{"formula": "Ta2C", "sg": "P63mc", "case": "(0001) surface", "xc": "DFT (PBEsol)", "E_surf [J m⁻²]": 2.86}
{"formula": "RbSr3Cu11CoO16(11-1)", "sg": "C2/m, #12", "xc": "DFT (r2SCAN)", "E_surf [J m⁻²]": 0.70}
{"formula": "Ni4Pt2In2N(001)", "sg": "P4/mmm, #123", "case": "spin-paired calculation", "xc": "DFT (r2SCAN)", "E_surf [J m⁻²]": 1.26}
{"formula": "Ti2Fe2Os2AlSb(111)", "sg": "P-4m2, #115", "case": "spin-paired calculation", "xc": "DFT (r2SCAN)", "E_surf [J m⁻²]": 2.73}
{"formula": "Cs6Pb5InBr18", "sg": "P-1", "case": "(01-1) surface", "xc": "r2SCAN+rVV10", "remark": "perhaps lowered by a distortion", "E_surf [J m⁻²]": 0.25}
{"formula": "Sm5Ag2Sb(103)", "sg": "I4/mcm, #140", "xc": "r2SCAN+rVV10", "E_surf [J m⁻²]": 1.18}
{"formula": "Sc7Pd40BeSn8(001)", "sg": "I4/mmm, #139", "xc": "DFT (r2SCAN)", "E_surf [J m⁻²]": 1.45}
{"formula": "NaTlCu12Al16Th2O48(010)", "sg": "Cmmm, #65", "xc": "DFT (r2SCAN)", "E_surf [J m⁻²]": 2.17}
{"formula": "NaNbTe2(10-13)", "sg": "P63/mmc, #194", "xc": "r2SCAN+rVV10", "remark": "perhaps lowered by a distortion", "E_surf [J m⁻²]": 0.50}
{"formula": "Zr2Ni6Rh(20-1)", "sg": "C2/m, #12", "xc": "DFT (r2SCAN)", "E_surf [J m⁻²]": 2.22}
{"formula": "Mg2CdTe3(221)", "sg": "P42/mmc, #131", "xc": "r2SCAN+rVV10", "E_surf [J m⁻²]": 0.28}
{"formula": "CuSbTe(10-10)", "sg": "P-3m1, #164", "xc": "DFT (r2SCAN)", "remark": "perhaps lowered by a distortion", "E_surf [J m⁻²]": 0.35}
{"formula": "HfNi3Cu2(02-21)", "sg": "R3m, #160", "case": "spin-paired calculation", "xc": "DFT (r2SCAN)", "E_surf [J m⁻²]": 2.31}
{"formula": "Hf4MnOs2Ir(112)", "sg": "P4/mmm, #123", "case": "spin-paired calculation", "xc": "DFT (r2SCAN)", "E_surf [J m⁻²]": 2.64}
{"formula": "dolomite-type MgSn(BO3)2(10-17)", "xc": "DFT (r2SCAN)", "E_surf [J m⁻²]": 1.14}
{"formula": "Pt2Se3(0001)", "sg": "R-3m, #166", "xc": "r2SCAN+rVV10", "E_surf [J m⁻²]": 0.22}
{"formula": "dysprosium oxysulfide(21-30)", "sg": "P63/mmc, #194", "xc": "DFT (r2SCAN)", "E_surf [J m⁻²]": 1.24}
{"formula": "indium(II) oxide(101)", "sg": "I4/mmm, #139", "xc": "DFT (r2SCAN)", "E_surf [J m⁻²]": 0.68}
{"formula": "ZrGeSi(113)", "sg": "Fdd2, #43", "xc": "DFT (r2SCAN)", "E_surf [J m⁻²]": 1.50}
{"formula": "LiMgScNb6O11(100)", "sg": "P21/m, #11", "xc": "DFT (r2SCAN)", "E_surf [J m⁻²]": 1.45}
{"formula": "CrTaO4", "sg": "I41md", "case": "(100) surface", "xc": "r2SCAN+rVV10", "E_surf [J m⁻²]": 1.39}
{"formula": "cesium ditungstate(001)", "sg": "Cmce, #64", "xc": "r2SCAN+U+rVV10", "E_surf [J m⁻²]": 0.19}
{"formula": "TiWFe4Al2(103)", "sg": "I41/amd, #141", "case": "spin-paired calculation", "xc": "DFT (r2SCAN)", "E_surf [J m⁻²]": 3.46}
{"formula": "Sc15VReRu8Pt7(11-20)", "sg": "R3m, #160", "xc": "DFT (PBEsol)", "E_surf [J m⁻²]": 2.01}
{"formula": "NH4AgZn2F6", "sg": "Pmn21", "case": "(001) surface", "xc": "DFT (r2SCAN)", "E_surf [J m⁻²]": 0.52}
{"formula": "ordered CuSiAsSe0.25S0.75(20-1)", "sg": "Cm, #8", "xc": "DFT (r2SCAN)", "remark": "may be polar", "E_surf [J m⁻²]": 0.72}
{"formula": "BaPt12(100)", "sg": "I4/mmm, #139", "xc": "DFT (r2SCAN)", "E_surf [J m⁻²]": 1.39}
{"formula": "wurtzite BeO", "sg": "P63mc", "case": "(11-20) surface", "xc": "r2SCAN+U", "E_surf [J m⁻²]": 1.62}
{"formula": "cadmium diarsenide(100)", "sg": "I4122, #98", "xc": "DFT (r2SCAN)", "E_surf [J m⁻²]": 0.54}
{"formula": "FeGaSiO5", "sg": "Pnma", "case": "(010) surface", "xc": "DFT (r2SCAN)", "E_surf [J m⁻²]": 0.58}
{"formula": "Rb2NaCrF6", "sg": "Fm-3m", "case": "(210) surface", "xc": "r2SCAN+U", "E_surf [J m⁻²]": 0.58}
{"formula": "Nb3Co3CuInSn2", "sg": "Imm2", "case": "(010) surface, no spin", "xc": "DFT (r2SCAN)", "remark": "may be polar", "E_surf [J m⁻²]": 2.03}